Task: estimate the r2SCAN+rVV10 with PBEsol's Born charges and ε∞ result for MgO in the rock-salt structure with Ca occupying 1 of the 16 Mg sites in the cell (stress-free, space group Im-3m, pseudocubic axes a ≤ b ≤ c, single domain at 0 K and fixed strain) (remark: this method missed its lab check; r2SCAN+rVV10 misses the rise in permittivity seen in real (Be,Mg)O films).
Answer: orientationally averaged static dielectric constant 10.4, static εr (E ∥ a) 10.4, b-axis static dielectric constant 10.4 and static dielectric constant along c 10.4

Task: estimate the PBEsol on HSE06 geometries result for interstitial Cu in monoclinic HfO2 (P21/c) (charge 0, spin 1/2, about C1 symmetry, nucleus: O with 4 Hf at 2.09 to 2.30 Å and 1 Cu at 2.20 Å, 2.2 Å from the atom with the most spin) (remark: this charge is never the stable one).
Answer: isotropic hyperfine interaction with the oxygen-17 nucleus -48.3 MHz, electron–nuclear dipolar coupling constant T for ¹⁷O (A∥ = A_iso + 2T) -10.7 MHz, ¹⁷O quadrupole coupling constant 1.34 MHz and spin density integrated over the atom's Voronoi cell 0.078 electrons

Q: What does HSE06 on r2SCAN+rVV10 geometries give for a heterostructure of monolayer BN on polar monolayer CuInP2Se6 (√7×√7 on 1×1 cells, rotated by 19°, the polar layer strained to fit, the polar layer's dipole towards BN, which lies on its side with the Cu) (remark: not checked against measurements)?
A: The E_VBM(BN) − E_VBM(polar layer) is -0.539 eV, the BN VBM with respect to the vacuum level below the polar layer is -7.121 eV, the CBO (BN CBM minus polar-layer CBM) is 3.717 eV and the BN CB edge vs. vacuum below the polar layer is -1.098 eV.

Q: What does ωB97M-V/C-PCM//B3LYP-D4 give for HF-induced splitting of Si(CH2SiH3)(OH)2-NHSiH3 (SiCN model cluster) at its Si–N bond with H3O⁺ as co-reactant under aqueous conditions (3 further explicit waters, etchant at 1 mol/L, its parts already together, associative path) (remark: this method missed its lab check)?
A: The ΔG(separated reactants → reactant complex) at 25 °C is 16.3 kJ/mol, the free energy of the Si–F bond-forming transition state TS1 relative to the isolated reactants at 25 °C is 16.9 kJ/mol, the Gibbs free energy of the intermediate (adduct) relative to the separated reactants at 25 °C is 0.9 kJ/mol, the Gibbs free energy of TS2 (Si–N bond cleavage) relative to the separated reactants at 25 °C is -6.4 kJ/mol and the Gibbs free energy of the product complex relative to the separated reactants at 25 °C is -83.9 kJ/mol.